Computed values

At the r²SCAN level, substitutional Ni in Au (gold) (remark: the same calculation in PBEsol missed its lab check) shows an isotropic elastic dipole (positive for lattice expansion) of -6.1 eV.
At the r2SCAN-D4/SMD//B3LYP-D4 level, Ge–Ge bond rupture on H₂O attack in aqueous medium (germanium represented by the cluster Ge(OH)3–GeH3) (3 further explicit waters, in pure water, associative path) (remark: this method missed its lab check; the change with temperature is unreliable; ωB97M-V's barriers for Ge and SiGe are far above those from measured etch rates) shows a per-bond log10 TST rate (rate in s⁻¹) in water alone at T = 80 °C of -9.8 and a per-bond log10 TST rate (rate in s⁻¹) in water alone at T = 160 °C of -7.3.
According to GGA-PBEsol, the band of the Si-N stretch of N bonded to two C and Si (mixed with the motion of the slab's own bonds; symmetric N-C stretch of CH3 bonded to N; one mode per cell) at the reacting site after the step SiMe3(NMe2) → SiMe3* + NMe2* on bare Si(100), with buckled dimers (p(2×2)) (1.2 nm² cell) (remark: not checked against measurements; the product may have lower forms; rough, from few k-points) has an in-plane IR intensity per cell (x + y) of 21 km/mol.
At the r²SCAN level, interstitial Sn (Sn_i) diffusion in zinc-blende SiGe (an ordered alloy, path: the lowest for long-range travel, charge 0) (remark: a rival form or path lies close; not checked against measurements) shows a lowest eigenvalue of the saddle-point elastic dipole tensor relative to the orientation-averaged ground state (positive for lattice expansion) of -10.7 eV, an intermediate principal value of the saddle-point elastic dipole tensor relative to the orientation-averaged ground state (positive = expansive) of -1.3 eV and a highest principal value of the activation elastic dipole tensor (saddle point minus orientation-averaged ground state, positive for expansion) of 11.7 eV.
According to PBE0-D3(BJ)//ωB97X-D3(BJ), gas-phase CH3CH2I oxidative addition at the rhodium center of [Rh(acac)(CO)] affording [Rh(C2H5)(acac)I(CO)] (acac: acetylacetonate) (remark: the same calculation in ωB97M-V missed its lab check on transition metals' reaction enthalpies) has an enthalpy of reaction at 298 K of -167.2 kJ/mol.
At the ωB97M-V/SMD//B3LYP-D4 level, the aqueous cleavage of the Sb-O bond of Sb(OH)2-OSb(OH)2 (a cluster model of the native oxide of a III-V compound of Sb) by water (3 further explicit waters, in pure water, associative path) (remark: this method missed its lab check; in ωB97M-V/SMD it lies below a neighboring minimum, so is no barrier from that side) shows a relative free energy of the second transition structure (H transfer) at 25 °C, with the sum of the isolated reactants set to zero of 65.7 kJ/mol.
At the LDA level, wurtzite GaN with Zn on 12.5% of the cation sites and W on 4.17% of the cation sites (stress-free, one quasi-random Ga40Zn6W2N48 cell) (remark: not checked against measurements) shows a longitudinal sound velocity v33^D of 7.44 km s⁻¹.
According to r2SCAN-D4//ωB97X-D3(BJ), gaseous TaF2Cl3 (name: trichlorodifluorotantalum) (remark: not checked against measurements) has a first vertical ionization energy of 11.61 eV, an IP_ad of 10.51 eV, an EA_vert of 1.36 eV, an adiabatic electron affinity (AEA) of 2.07 eV and a first VDE of the corresponding monoanion of 2.51 eV.
According to r2SCAN-D4//ωB97X-D3(BJ), gaseous Ir(CO)(PMe3) (name: carbonyl(trimethylphosphine)iridium) (remark: not checked against measurements) has a first vertical ionization energy of 7.23 eV and a first VDE of the corresponding monoanion of 1.71 eV.
According to r2SCAN on r2SCAN+rVV10 geometries, a Cl atom (bonded to W, and to Al of the surface; one of 4 alike) of intact adsorbed WCl5 on bare NiAl(110) (coverage 1.08 per nm²) has a ground-state Bader charge of Cl of -0.71 e.
At the PBE0-D3(BJ) level, gaseous InH2(NHtBu) shows a R(In-H), central atom-ligand of 1.710 Å, a R(In-N), central atom-ligand of 2.016 Å, an IAO atomic charge at the In centre of 0.66 e and a Bader charge of the central In atom of 1.23 e.
At the harmonic transition-state theory on optB88-vdW//rev-vdW-DF2 level, the reaction SiH2(CH3)2* → SiH(CH3)2* + H* on Mo(110) (remark: the same calculation in rev-vdW-DF2 missed its lab check on barriers; it probably has a faster way to split) shows a base-10 logarithm of the forward reaction rate constant in s⁻¹ at 200 °C of 12.7, a base-10 logarithm of the forward reaction rate constant in s⁻¹ at 300 °C of 12.7, a base-10 logarithm of the forward reaction rate constant in s⁻¹ at 400 °C of 12.7, a log10(k_rev/s⁻¹) at 300 °C, per site at unit coverages of 10.3 and a log10 of the reaction probability per incident gas molecule at 300 °C of 0.0.